Calculated properties

## GaP (gallium phosphide), substitutional osmium on the gallium site, charge 0, spin 1/2, about C3v symmetry, nucleus: Ga with 4 P at 2.36 to 2.40 Å, 3.82 Å from the atom with the most spin, mean of 6 alike
PBEsol on HSE06 geometries results
net spin on the atom (in its Voronoi cell): 0.005 electrons

## unsupported (100) nanosheet comprising 6 cationic layers of orthorhombic Pca21-HfO₂, polar axis c, 1×2 cell, bare, doped with 1 Al for Hf and 1 F for O per 51 Å² cell, dopants in the second cation layer
one-shot HSE06 on r2SCAN+rVV10 orbitals and geometries results
remark: not checked against measurements; includes a lasting rearrangement of the host
solution energy (taking up corundum and HF and giving off monoclinic HfO2 and H2O): -0.666 eV per Al

## self-supporting (010)-cut sheet of orthorhombic HfO₂ (polar space group Pmn2_1, No. 31) made up of 6 layers of cations, indexed on a 3.4 × 5.1 × 3.8 Å cell, with 1 H2O taken up on each face per 26 Å² cell
r2SCAN+rVV10 results
remark: not checked against measurements
mean bond length of O bound to 2 cations (at the surface): 2.00 Å
mean Bader charge of O bound to 2 cations (at the surface): -1.26 e
mean bond length of O bound to 4 cations (at the surface): 2.21 Å
mean Bader charge of O bound to 4 cations (at the surface): -1.34 e
mean bond length of OH bound to 2 cations (at the surface): 2.17 Å
mean Bader charge of OH bound to 2 cations (at the surface): -0.68 e

## surface-fluorinated α-Al₂O₃(0001), 10.2 F nm⁻², ligand transfer F* + BCl3 → Cl* + BFCl2, which hands Cl to a top Al atom (originally bonded to 2 O and 2 F; already with 1 Cl in place of as many F), 1.37 nm² cell
rev-vdW-DF2//r2SCAN+rVV10 results
remark: r2SCAN+rVV10 missed its lab check on barriers; a lower path may exist; the saddle may be that of another motion; the starting surface has a lower form
activation barrier (from the adsorbed state): 2.31 eV
transition-state energy (relative to the separated reactants): 1.98 eV
reverse barrier (from the adsorbed products): 1.54 eV
overall barrier (largest rise from any state to a later one, desorption included): 2.31 eV

## cubic Sc2O3 in Ia-3, Al on Sc's site next to interstitial H, charge +1, on the Sc site with 6 O at 2.12 Å, atom: Al with 6 O at 1.88 to 2.06 Å, part of the defect
PBEsol ΔSCF on r2SCAN geometries results
remark: such values missed their lab check, which had only other elements
core-level Al 2p binding-energy shift (relative to Al on Sc's site at charge 0): 0.30 eV

## Ir(acac)(ads) + H(ads) → Ir(ads) + Hacac(ads) on Ir(100), Hacac: acetylacetone (enol), acac: acetylacetonate
r2SCAN+rVV10//rev-vdW-DF2 results
remark: the same calculation in rev-vdW-DF2 missed its lab check; the saddle is only one stage's, and another may be higher; DFT didn't follow the whole path
activation barrier from the separately adsorbed reactants: 1.70 eV

## a-InGaZnO (In:Ga:Zn = 2:1:3), O atom (bonded to 2 In and 1 Ga; 2.73 Å from the defect) at an O vacancy (charge +2; the missing O was bonded to 3 In and 1 Ga; nearest metals In at 2.2 Å, In at 2.3 Å, In at 2.5 Å, Ga at 2.6 Å and Ga at 3.1 Å)
DFT (r2SCAN) results
remark: not checked against measurements; a learned potential made the glass; without the cell's charged background, about 0.2 eV higher per unit of positive charge; with the core hole its sign may differ
initial-state O 1s binding-energy shift (relative to its element's mean in the defect-free film): -0.16 eV
initial-state O 1s binding-energy shift (relative to the same atom without the defect): 0.06 eV

## reaction Ni(tmeda)Cl2* → NiCl2* + tmeda* on Ni/Si-terminated NiSi(111) precovered with 5.2 CH3 per nm², 1.54 nm² cell, tmeda: tetramethylethylenediamine
optB88-vdW//rev-vdW-DF2 results
remark: the same calculation in rev-vdW-DF2 missed its lab check on clean surfaces' barriers; the clean surface's value is doubtful; DFT didn't follow the whole path; it binds differently on the clean surface
energy of the transition state less that on the clean surface, both relative to the gas: 2.11 eV

## boundary diffusion of C in hcp Ru along the (202̄1)[12̄10] symmetric tilt boundary
RPBE results
remark: the same calculation in r2SCAN missed its lab check
migration barrier of the interstitial C (along [1-210]): 0.84 eV
migration barrier of the interstitial C (along [10-1-4]): 2.40 eV

## AlN (aluminum nitride), pair made of substitutional magnesium on the aluminum site and substitutional magnesium on the aluminum site, charge 0, spin 1, about Cs symmetry, nucleus: Al with 4 N at 1.86 to 1.90 Å, 1.87 Å from the atom with the most spin, mean of 2 alike
hybrid DFT (HSE06) results
quadrupole coupling eQVzz/h of ²⁷Al: 4.57 MHz
field-gradient asymmetry η: 0.57
net spin on the atom (in its Voronoi cell): -0.004 electrons
net s spin on the atom (in its PAW sphere): -0.003 electrons
net p spin on the atom (in its PAW sphere): -0.006 electrons
net d spin on the atom (in its PAW sphere): 0.003 electrons

## α-cristobalite SiO₂(101) surface with 4.9 single silanol groups per nm², band of the bend of OH bonded to Si (mixed with the Si-O stretch of OH bonded to Si; 2 modes per cell) at the reacting site after the step O-MoCl4* + H2O → O-MoCl3(OH)* + HCl (earlier: MoCl5 binds at O-H and loses Cl as HCl), 1.6 nm² cell
r2SCAN+rVV10 results
remark: not checked against measurements; the product may have lower forms
infrared intensity (per cell, field normal to the surface): 180 km/mol

## F on O's site in amorphous Ga-Zn oxide (Ga:Zn = 5:1)
HSE06 (relaxed in HSE06) results
remark: a learned potential made the glass; not checked against measurements; a lower hop is often missed; one hop doesn't show how mobile it is
standard deviation over sites of the lowest single-hop barrier (charge +1, F moves to another place): 0.58 eV

## Mo₂C (molybdenum carbide) in Pbcn, #60, substitutional silicon on the molybdenum site
PBEsol on r2SCAN geometries results
remark: not checked against measurements
solution energy (against bulk Si and bulk Mo): 1.76 eV

## SiCl4 adsorbed on Si-terminated tetragonal WSi2(112) precovered with 6.4 Br per nm², 1.24 nm² cell
rev-vdW-DF2 results
remark: the surface itself rearranges; the layer rearranges into a lower form than its reference; the layer has a lower arrangement that the search missed
net Bader charge on the adsorbate: -0.01 e
work function change on adsorption: 0.02 eV
highest harmonic wavenumber of the adsorbate: 594 cm-1

## Ti₅Si₃ (titanium silicide) in P6₃/mcm, #193, nitrogen trapped by the titanium vacancy, the lowest of the inequivalent Ti sites, N next to 5 Ti
PBEsol on rescaled r2SCAN geometries results
remark: not checked against measurements; includes the vacancy's move to another kind of site; a site further from the vacancy may bind it more
binding energy of interstitial N to the vacancy (positive if they attract, without zero-point energy): -1.16 eV
binding energy of interstitial N to the vacancy (positive if they attract, with zero-point energy from r2SCAN): -1.16 eV

## bixbyite In2O3 in Ia-3, Ag on In's site, charge -1, spin 1/2, on the In site with 6 O at a mean 2.19 Å, about C2 symmetry, nucleus: In with 6 O at 2.09 to 2.22 Å, 3.43 Å from the atom with the most spin, mean of 2 alike
hybrid DFT (HSE06) results
quadrupole coupling eQVzz/h of ¹¹⁵In: 151 MHz
field-gradient asymmetry η: 0.62
net spin on the atom (in its Voronoi cell): -0.001 electrons
net s spin on the atom (in its PAW sphere): -0.001 electrons
net p spin on the atom (in its PAW sphere): -0.001 electrons

## intermetallic IrAl in Pm3̄m, #221, randomly distributed Ti_Al substitutional defects, 6.1 per 100 lattice sites, or 12% of the Al sites
DFT-PBEsol results
remark: a cell changed shape, which a film might not allow
root-mean-square displacement of the atoms from their lattice sites: 0.05 Å
largest principal strain against the perfect crystal at equal volume (in any cell, uncertain by up to 2 points): 4.3 %

## polar orthorhombic (Pca21) Hf0.5Zr0.5O2 with Mg on 6.25% of the cation sites and Ta on 12.5% of the cation sites, stress-free, one quasi-random Hf13Zr13Ta4Mg2O64 cell, single domain, axis 1 the long one and 3 along the polarization as counted from fluorite
DFT (LDA) results
remark: not checked against measurements
elastic constant C44: 86 GPa
elastic constant C55: 90 GPa
elastic constant C66: 128 GPa

## amorphous GeSe, reaction Ge-Se + H2O → Ge-OH + H-Se of one molecule with one Ge-Se bond, at one 2.52 Å bond picked for a low transition state, with the attacked Ge bonded to 3 Se, and the leaving Se to 2 Ge at an angle of 89° to the bond, with the molecule beside it, before it reacts
r2SCAN+rVV10 results
remark: a learned potential made the glass
Bader charge of the attacked Ge: 0.71 e
Bader charge of the leaving Se: -0.55 e
Bader charge of the molecule's O: -1.25 e
Bader charge of the transferred H: 0.59 e

## β-Si3N4(0001) with 6.0 NH2 and 6.0 NH per nm², band of the scissor of NH2 bonded to Si (mixed with the scissor of NH2 bonded to Hf; one mode per cell) at the reacting site before the step N-Hf(NH2)(NMe2)2* + NH3 → N-Hf(NH2)2(NMe2)* + HNMe2 (earlier: Hf(NMe2)4 binds at N-H and loses NMe2 as HNMe2, then NH3 replaces the grafted group's NMe2 with NH2, releasing HNMe2), 1.5 nm² cell
DFT-PBEsol results
remark: not checked against measurements
infrared intensity (per cell, field normal to the surface): 0.8 km/mol

## the reaction AlCl2* + NiCl2* → AlCl3* + NiCl* on Al-terminated NiAl(100)
RPBE//rev-vdW-DF2 results
remark: this method puts whole depositions too far uphill
reaction energy (each species adsorbed separately): -0.14 eV

## cubic La₂O₃, tantalum interstitial
DFT (r2SCAN) results
distance from the Ta atom to its nearest neighbour, O (charge -1): 2.37 Å

## MoOF₄* dissociation to MoF₄* + O* on Zn/Mo(110) with 14.3 Zn atoms/nm², 1.12 nm² cell
RPBE//rev-vdW-DF2 results
remark: DFT didn't follow the whole path
activation barrier from the adsorbed reactant: 1.87 eV
energy of the transition state relative to the gas-phase reactant: 1.57 eV

## NbB2 in P6/mmm, Sb migration by the vacancy mechanism, on Nb's site, paired with a vacancy of Nb
DFT (r2SCAN) results
remark: not checked against measurements; the ideal crystal is unstable in this method
solute-vacancy binding energy (positive if they attract): 0.54 eV